Simulation summary

## non-polar orthorhombic (Pbcn) HfO2 with Ca on 3.12% of the cation sites and Mo on 3.12% of the cation sites, stress-free, one quasi-random Hf30CaMoO64 cell
r2SCAN+rVV10 results
remark: not checked against measurements
computed VBM–CBM gap (counting any defect levels): 2.62 eV

## Ge(110), with one H on each top Ge atom, etch step (*Ge)(*GeH)2GeH + NH3(g) → (*GeH)2GeH(NH2) + *GeH (NH3 breaking the Ge-Ge back bond), 1.36 nm² cell
r2SCAN+rVV10 results
remark: not checked against measurements
E_ads = E(surface + reactant) − E(surface) − E(reactant): -0.16 eV
product energy relative to the separated reactants: 0.86 eV
energy of reaction from isolated reactants to product at the most favorable site sampled: 0.79 eV

## F_O-doped rutile-type GeO2 (P42/mnm) at 3.12% O-site occupancy (2.2×10^21 cm^-3), periodic charge-neutral doping, pristine r2SCAN lattice constants, SOC not included
r2SCAN results
remark: not checked against measurements
Fermi energy referenced to the CBM (RBA, dopant-free host, same electron density): 1.567 eV
DOS(EF) of the pristine host under equivalent rigid-band electron doping: 3e+21 per eV per cm³

## reaction cyclo[C(CH3)(NCH3)N(CH3)SiH2]* → SiH2N(C(CH3)(NCH3))(CH3)* on Ni/Si-terminated NiSi(010) (axes b < a < c)
RPBE//rev-vdW-DF2 results
remark: not checked against measurements; a bond is so stretched that an adsorbate may be little more than its pieces
ΔrE for separately adsorbed species: -0.82 eV

## a-Ga-Zn-O (cation ratio Ga:Zn = 1:1), Zn atom (bonded to 5 O; 3.94 Å from the defect) at an O vacancy (charge 0; the missing O was bonded to 2 Ga and 1 Zn; nearest metals Ga at 1.5 Å, Ga at 1.6 Å, Zn at 2.3 Å, Zn at 3.3 Å and Ga at 3.6 Å)
LAK on r2SCAN geometries results
remark: such values missed their lab check; a learned potential made the glass
⁶⁷Zn quadrupolar coupling constant C_Q: -9.9 MHz

## the reaction CH3OH* → CH3* + OH* on Mo(110) precovered with 1.8 CH2CHCHCH2 per nm², 1.12 nm² cell
harmonic transition-state theory on rev-vdW-DF2 results
remark: this method missed its lab check on clean surfaces' barriers; the layer has a lower arrangement that the search missed; any barrier to entering the layer is left out
log10 of the unblocked reaction probability per gas-surface encounter at 300 °C (no blocking by the layer): -4.3

## the reaction Rh(hfac)(CO)2* → Rh(CF3C(O)CC(CF3)O)(CO)2* + H* on Rh(211) precovered with 11.2 B per nm², 1.78 nm² cell, hfac: hexafluoroacetylacetonate
harmonic transition-state theory on rev-vdW-DF2 results
remark: this method missed its lab check on clean surfaces' barriers; the surface itself rearranges; may be too fast, as any rise to the separated fragments isn't counted
log10 of the forward rate constant in s⁻¹ at 200 °C: 3.4
log10 of the forward rate constant in s⁻¹ at 300 °C: 5.0
log10 of the forward rate constant in s⁻¹ at 400 °C: 6.1
log10 γ at 300 °C, γ = reaction probability per gas-surface collision: 0.0

## fluorinated anatase TiO2(001) carrying 4.7 atop F per square nanometre, etch step HF(g) → F (on 1 Ti) + H (on 1 O), with the surface's Ti-F formed (HF splitting its H-F bond, starting over Ti and O), in-plane supercell area: 1.28 nm2
ωB97M-V//r2SCAN+rVV10 results
remark: not checked against measurements
E_ads of the reactant prior to reaction (more negative = stronger binding): -0.32 eV
reaction energy relative to the separated reactants: -0.88 eV

## clean iridium (111) surface, reaction SiMe3(NMe2) → SiMe3* + NMe2* (dissociative adsorption), 1.02 nm² simulation cell
r2SCAN+rVV10 results
remark: not checked against measurements; a structure isn't fully relaxed
adsorption energy before reaction, E(adsorbed) − E(separated): -1.42 eV
reaction energy from separated reactants to product: -1.30 eV

## HfO2, struck O lattice atom, monoclinic baddeleyite lattice (a < b < c, β = 99°), single 27.1 eV recoil of an atom with 3-fold Hf coordination, simulation box of 192 atoms at 0 K, initial velocity roughly 3° from [100] and 34° from the vector to a bonded neighbor, along a line passing 1.1 Å from the O atom 2.8 Å in front
r2SCAN molecular dynamics results
ΔE_pot at 27.69 fs (relative to the pristine crystal): 16.18 eV
ΔE_pot at 42.15 fs (relative to the pristine crystal): 17.33 eV
ΔE_pot at 62.41 fs (relative to the pristine crystal): 16.37 eV
ΔE_pot at 93.14 fs (relative to the pristine crystal): 17.49 eV
ΔE_pot at 138.98 fs (relative to the pristine crystal): 15.27 eV
ΔE_pot at 208.72 fs (relative to the pristine crystal): 14.53 eV

## Si(001)-2×1 surface without adsorbates, band of the antisymmetric deformation of GeH3 bonded to Si (2 modes per cell) at the reacting site after the step GeH4(g) → GeH3* + H* (at the two atoms of one dimer (bare Si and bare Sn)), slab model with a cell area of 2.4 nm²
rev-vdW-DF2 results
remark: not checked against measurements; the product may have lower forms
out-of-plane IR intensity per cell: 2.4 km/mol

## (0001)-oriented 4H-SiC in which every outermost silicon atom carries one hydrogen atom, etch step (*C)2Si(OH)2 + H2O(g) → (*C)Si(OH)3 + *CH (H2O breaking the Si-C back bond; once the site has reacted with 1 H2O), lateral cell size: 0.98 nm²
r2SCAN+rVV10 results
remark: on the hexagonally stacked one of this polytype's two terraces
slab HOMO energy vs. vacuum before the reaction step: -5.89 eV
E_LUMO (slab, before reaction, vs. vacuum): -3.11 eV
Δμz per cell (TS − initial surface, z pointing out of the surface): 0.00 e Å

## IrSi (Pnma), suspended 1.05 nm diameter [010]-oriented nanowire, 20 atoms per unit cell, composition Ir10Si10
PBEsol on rescaled r2SCAN geometries results
remark: functionals differ widely on its moments; its moments gain little, and may vanish with more k-points
DOS at EF: 0.632 states/(eV atom)

## β-Ga2O3 (C2/m), S on O's site next to a vacancy of Ga, on the Ga site with 4 O neighbours at a mean 1.84 Å and the O site with 3 Ga neighbours at a mean 1.87 Å, net spin 0 μB at charge +3 and 1 μB at charge +2
HSE06 results
remark: it has rearranged away from the named sites; the same atoms are lower as another defect; one charge is never the lowest (negative U)
transition level ε(3+/2+) measured from the VBM: 3.37 eV
transition level ε(3+/2+) measured down from the CBM: 0.83 eV

## alpha-quartz SiO2 (P3221), Ge on Si's site next to interstitial H, net spin 0 μB at charge +1 and 1 μB at charge 0
r2SCAN results
remark: it has rearranged away from the named sites; one charge is never the lowest (negative U); one vibration describes it poorly; from an extrapolated curve; such values missed their lab check
Huang–Rhys factor for lattice relaxation after the charge-state change +1 → 0, evaluated in charge state 0: 110

## a-In-Zn-O (cation ratio In:Zn = 1:3), O atom (bonded to 2 In and 2 Zn; 2.99 Å from the defect) at an O vacancy (charge +2; the missing O was bonded to 1 In and 3 Zn; nearest metals Zn at 2.2 Å, Zn at 2.4 Å, Zn at 2.4 Å, In at 2.6 Å and Zn at 3.1 Å)
LAK on r2SCAN geometries results
remark: such values missed their lab check; a learned potential made the glass
NQCC C_Q for ¹⁷O: -2.66 MHz

## pristine (0001) facet of h-La2O3, ligand transfer O* + Hacac → O-H* + acac*, which hands acac to a top La atom (originally bonded to 6 O), in-plane supercell area: 1.20 nm2
HSE06-D3(BJ)//r2SCAN+rVV10 results
remark: not checked against measurements
E_ads of the reactant prior to reaction (more negative = stronger binding): -1.20 eV
reaction energy relative to the separated reactants: -2.05 eV

## Zn_Hf near the a-HfO2/a-InGaZn4O7 interface, z = 5.9 Å into a-HfO2 (z = 0 at interface 1), bonding neighbors: 6 O
TASK results
remark: one site in one model; a metastable level in HSE06; includes a wider rearrangement of the stack; involves a charge at which the stack's own anions bond to each other; not converged with the cell's size; the same calculation in HSE06 missed its lab check
defect level (0/-1) above EV of a-InGaZn4O7: 1.29 eV

## HfO4Zr (Pc), complex formed by strontium at the hafnium position and carbon at the oxygen position, ordered alloy, lowest-energy configuration for each charge state
HSE06 results
remark: the supercell may bias an open shell's anisotropy; its two charges lie on unlike sites or axes; a charge isn't stable at this strain; not checked against measurements
CTL (0/-1) referenced to the valence band edge, +2% in-plane biaxial strain on (001): 3.728 eV

## MgO (Fm-3m), B on Mg's site next to B on Mg's site, charge -1, C2v symmetry, local vibrational mode: the highest of 5, shared by the defect's B and B
HSE06 at r2SCAN's lattice results
remark: its lab check passed, but had no case like this
harmonic wavenumber: 1447 cm-1

## C (Fd-3m), complex formed by a substitutional beryllium impurity and a substitutional beryllium impurity, charge +1, spin 1/2, about Cs symmetry, nucleus: C with 4 C at 1.54 to 1.56 Å, 2.46 Å from the atom with the most spin
HSE06 results
smallest-magnitude principal value of the ¹³C hyperfine tensor: 8.21 MHz
A(¹³C) principal value (second largest in magnitude): 8.68 MHz
largest-magnitude principal value of the ¹³C hyperfine tensor: 19.7 MHz
core polarisation term of the ¹³C isotropic HFCC: -3.86 MHz

## CH3CH2OH adsorbed on Pt(111)
rev-vdW-DF2 results
remark: this method missed its lab check
binding energy to the surface (negative if bound): -0.68 eV
ΔE_form with CH4, H2O and H2 gases as the energy reference: 0.99 eV

## B4 OZn, nitrogen at the oxygen position, neutral charge state, 1 unpaired electron, defect concentration 1 × 10²⁰ cm⁻³
r2SCAN + T-matrix and Boltzmann transport results
remark: this method missed its lab check; leaves out scattering by the defect's spin or reorientation; the change in the bonds probably reaches beyond the atoms calculated
mean phonon-defect scattering rate τ⁻¹ at a frequency of 1.5 THz: 2.2 ns⁻¹
mean phonon-defect scattering rate τ⁻¹ at a frequency of 2 THz: 5.9 ns⁻¹
mean phonon-defect scattering rate τ⁻¹ at a frequency of 3 THz: 16 ns⁻¹
mean phonon-defect scattering rate τ⁻¹ at a frequency of 4 THz: 13 ns⁻¹

## transfer of one nitrogen atom from adsorbed MoNBr2 to the Mo/N-terminated β-Mo2N(001) surface to leave adsorbed MoBr2
harmonic transition-state theory on RPBE//rev-vdW-DF2 results
remark: a lower path, on which other bonds change too, may exist; a much lower path may exist
log10 of the forward rate constant in s⁻¹ at 200 °C: -3.3
log10 of the forward rate constant in s⁻¹ at 300 °C: -0.4
log10 of the forward rate constant in s⁻¹ at 400 °C: 1.6
log10 of the reverse rate constant in s⁻¹ at 300 °C, per site at unit coverages: 0.2

## adsorbate-free Ni(111) surface, ordered monolayer of the thiol C11H24OS (R-SH → RS* + ½ H2, R = 11-hydroxyundecyl)
rev-vdW-DF2 results
remark: this kind of calculation missed its lab check
molecular areal density of lowest energy per molecule (candidates 3.85, 4.81 and 5.5): 3.85 molecules/nm²

## bare TiN film surface, (100) orientation, reaction Zr(NEtMe)4 → Zr(NEtMe)3* + NEtMe* (dissociative adsorption), 1.16 nm² simulation cell
r2SCAN+rVV10 results
remark: crowded by its periodic images; the saddle covers only a later part of the step
ΔZPE‡ (transition state minus adsorbed state): 0.00 eV
difference in zero-point energy between the transition state and the separated reactants: 0.01 eV

## reaction 2 Ru(Me-amd)2(CO)2(g) + 3 SiH4(g) → Ru2Si3(s) + 4 CH3NCCH2(g) + 4 HCN(g) + 4 CO(g) + 12 H2(g), Me-amd: N,N'-dimethylacetamidinate
rev-vdW-DF2 results
remark: this method missed its lab check, putting depositions too far uphill
ΔE_elec of reaction: 14.38 eV
free energy change of the reaction at 200 °C, 1 bar of each gas: -0.49 eV
free energy change of the reaction at 300 °C, 1 bar of each gas: -3.09 eV
free energy change of the reaction at 400 °C, 1 bar of each gas: -5.72 eV

## w-AlN, lithium at the aluminum position, charge -1, spin 1/2, about C3v symmetry, nucleus: Al with 4 N at 1.87 to 1.91 Å, 1.89 Å from the atom with the most spin, mean of 3 alike
HSE06 results
remark: the isotropic part lacks core polarization
principal ²⁷Al hyperfine coupling of smallest magnitude: -24.8 MHz
intermediate-magnitude principal value of the ²⁷Al hyperfine tensor: -27.4 MHz
largest-magnitude principal value of the ²⁷Al hyperfine tensor: -28.2 MHz

## gas-phase dissociation Hf(OMe)4(SMe2) → Hf(OMe)4 + Me2S
B2GP-PLYP-D3(BJ)//ωB97X-D3(BJ) results
remark: not checked against measurements
BDE at 0 K: 0.49 eV

## gaseous AlH(OMe), name: hydrido(methoxo)aluminium
binary-encounter-Bethe (BEB) theory on Hartree-Fock orbitals with an ωB97M-V threshold results
remark: this method missed its lab check
maximum total electron-impact ionization cross section: 7.89 Å²

## Pca2₁ Hf0.75Zr0.25O2 with 6.25% Gd on cation sites, compensated by vacancies on 1.56% of O sites, fully relaxed Hf23Zr7Gd2O63 supercell, one special quasi-random structure
HSE06 on r2SCAN+rVV10 geometries results
remark: not checked against measurements; 4f levels left out
computed VBM–CBM gap (counting any defect levels): 4.93 eV

## polar orthorhombic (Pca21) ZrO2 with Ge on 6.25% of the cation sites and Ti on 6.25% of the cation sites, stress-free, one quasi-random Zr28Ge2Ti2O64 cell, uniform polarization reversal with oxygen crossing the cation planes, through Pbcm
LDA results
remark: not checked against measurements; the polar phase is strongly distorted
transition-state energy for polarization switching, relative to the initial polar state: 119.8 meV per formula unit
ΔE between final and initial polarization states, E_final − E_initial, with dopants kept on their original sites: 1.0 meV per formula unit
Ps along c (ΔP/2): 78.8 μC/cm²